Calculated properties

Within PBEsol on HSE06 geometries, a Ca atom occupying an In lattice site (Ca<sub>In</sub>) in bixbyite indium(III) oxide (space group #206) (charge 0, spin 1/2, on the In site with 6 O at a mean 2.18 Å, about C1 symmetry, nucleus: In with 6 O at 2.13 to 2.29 Å, 4.83 Å from the atom with the most spin) (remark: a lower, rearranged state exists) is found to have a NQCC of ¹¹⁵In of -95.2 MHz and a site spin magnetisation (Voronoi-cell integration) of 0.002 electrons.